DFT results

crystal  symmetry  case  functional  result
perovskite CaRuO3  -  -  r2SCAN, harmonic  ω_max (r2SCAN) 616 1/cm; lowest wavenumber of the cell-doubling phonons calculated with r2SCAN (negative if imaginary) 73 1/cm; ω_upper/ω_lower of the lowest phonon gap (r2SCAN, 1 if none) 1; harmonic ρc_v(298 K) from r2SCAN 2.92 MJ/(m³·K)
WMoTeSe3  Pmn21  -  r2SCAN+rVV10  shear modulus μ 34 GPa; Young's modulus of elasticity 83 GPa
FeIr  #221  -  DFT-r2SCAN  highest magnetic moment on any atom 3.35 μ_B; magnetization 0.00 T; Fermi-level spin polarization magnitude 0.00 %; energy of the lowest non-ferromagnetic order relative to the ferromagnetic state -138 meV per magnetic atom
CuAl3O2N2  P-3m1  -  DFT-HSE06  computed electronic band gap 4.02 eV
CsK2TaTe4  #62  -  DFT-HSE06  computed electronic band gap 2.09 eV
La3Au3Bi3As  #161  temperature: 900, bands: hse06, carriers: holes, doping: 19  AMSET without the carriers' screening of phonons (r2SCAN's bands fitted to HSE06's, with spin-orbit coupling)  thermoelectric power from AMSET for 10¹⁹ holes/cm³ at 900 K -57 μV/K; AMSET power factor S²σ at optimal hole doping at 900 K 40.9 μW/(cm K²); AMSET best-axis power factor S²σ at optimal hole doping at 900 K 42.7 μW/(cm K²); AMSET p-type PF_best/PF_worst at 900 K and the optimal doping for the best axis 1.1; maximum p-type thermoelectric figure of merit at 900 K (assumed κL) 1.74
Ge8Se7S  P-1  -  AMSET (on r2SCAN's bands)  μe in the photodiode 250.8 cm²/(V s); photodiode hole mobility μh 30.0 cm²/(V s)
Al4ZrCN4  #160  -  DFT-r2SCAN  average volume per atom 11.2 Å^3/atom